* CdZn<sub>4</sub>TeSe<sub>4</sub> in No. 44: r²SCAN net moment 0.00 μB per atom
* Ba2Ga3Ge in P-6m2, (10-12) surface: r2SCAN+rVV10 surface energy 0.71 J/m²